With rev-vdW-DF2, we obtain for Re_Mo defect in a free-standing 2H-MoSe2 monolayer (remark: not checked against measurements) an E_form (neutral, hcp Re and bcc Mo references) of 1.85 eV.
Calculations on the band of the antisymmetric C-H stretch of CH3 bonded to Si (6 modes per cell) at the reacting site after the step Si-H* + SiMe3(NMe2) → Si-SiMe3* + HNMe2 on Si(100)-(2×1) with the dangling bond of each dimer atom saturated by H (lateral cell size 1.2 nm²) with r2SCAN+rVV10 (remark: the product may have lower forms) yield a harmonic wavenumber of the lowest mode in the band of 3084 cm⁻¹, an upper end of the band's harmonic frequency range of 3116 cm⁻¹, a harmonic wavenumber for polarization perpendicular to the surface of 3088 cm⁻¹ and a ν̃_harm for in-plane polarised light of 3106 cm⁻¹.
With RPBE-D3//r2SCAN+rVV10, we obtain for SiH2(NHtBu)2 adsorbed on amorphous SiO2 with 4.1 OH per nm² (coverage 0.69 per nm², intact) (remark: the same calculation in r2SCAN+rVV10 missed its lab check; one small patch, and a learned potential made the glass; the surface is metastable, as it has a lower form) a binding energy to the surface (negative if bound) of -1.22 eV.
Calculations on an N atom (bonded to H and 2 C) of intact adsorbed pyrrole on CoSi2(111) without adsorbates, its outer trilayer consisting of one Co plane between two Si planes (surface concentration Γ = 0.91 nm⁻²) with r2SCAN on r2SCAN+rVV10 geometries yield a Q_Bader of N (ground state) of -1.33 e, a Q_Bader of N (final state, incl. core-hole charge) of -1.28 e and a Bader electrons gained by the adsorbate upon core-hole creation (overestimates the charge transfer) of 0.75.
Calculations on one impact of a neutral 35 eV Ar atom on bare monoclinic HfO2(-111) (incident along the normal, aimed at a point 0.1 Å from the highest Hf atom, on a line that passes 1.69 Å from O at the top and 0.10 Å from Hf 0.9 Å below the top, slab at 0 K) with r2SCAN molecular dynamics (remark: not checked against measurements; one trajectory, not a mean) yield a number of substrate bonds left broken of 0.00.
Calculations on an In atom (neighbours O at 2.06, 2.12, 2.14, 2.14 and 2.17 Å; nearest metal Ga at 2.87 Å; 2.61 Å from the defect) at interstitial H (charge +1; as a hydroxyl; nearest metals Zn at 2.5 Å, In at 2.6 Å, In at 2.9 Å, In at 3.1 Å and Ga at 3.2 Å) in amorphous oxide with a metal composition of In:Ga:Zn = 4:2:3 with r2SCAN meta-GGA (remark: not checked against measurements; a learned potential made the glass; without the cell's charged background, about 0.2 eV higher per unit of positive charge; with the core hole its sign may differ) yield an In 1s binding energy shift without final-state effects, relative to the In average in the defect-free film of 0.31 eV and an initial-state contribution to the In 1s binding energy shift, referenced to the same atom with no defect present of 0.51 eV.
With ωB97M-V/SMD//B3LYP-D4 with no outer waters, we obtain for the aqueous conversion of [Ni(NO3)(H2O)5]⁺ (octahedral, triplet, ligand bound by 1 O) to [Ni(NO3)(H2O)4]⁺ (octahedral, triplet, ligand bound by 2 O) (balanced by liquid water; ligand, in any protonation state: nitrate) (remark: not checked against measurements) a standard ΔG at 25 °C of 11.1 kJ mol⁻¹.
With DFT (PBEsol), we obtain for the Σ19 CSL symmetric tilt boundary on (532) with misorientation axis [-111] in body-centred cubic W (remark: not checked against measurements) an interfacial work of separation of 5.51 J m⁻².